Calculated properties

| Crystal | Symmetry | System | Theory | Calculated energy gap [eV] |
|---|---|---|---|---|
| TaMo | Pmmm | - | r²SCAN+SOC | 0.0 |
| (112̄0)-oriented CoNi₅ surface | P6̄m2 | 3.7 Å film | DFT-PBEsol | 0.0 |
| Hf₆Sn₂Ge | P6̄2m | - | optB88-vdW | 0.0 |
| CsCaHF₂ | P4/mmm | - | DFT (LDA) | 4.0 |
| AgCuAlGaSe₄ | Pm | - | B1WC | 1.1 |
| (112̄0)-oriented BaMgBiH surface | P3m1 | 12.0 Å film | HISS | 1.9 |
| (1 1 0)-oriented ordered Sr₀.₅Ca₂.₅Mg₂ surface | P4/mmm | 8.4 Å film | DFT-PBEsol | 0.0 |
| Zr₃Nb₂N₅ | C2/m | - | HSE12 | 0.0 |
| (1 0 0)-oriented HfNbSn surface | I4/mmm | 8.0 Å film | r²SCAN-L | 0.0 |
| (112̄0)-oriented SnZrBr₆ surface | R3̄ | 17.1 Å film | DFT-PBEsol | 1.6 |
| SrIrSi | P2₁3 | - | DFT-HSE06 | 0.0 |
| TaRuCoZn | F-43m | - | BLYP | 0.0 |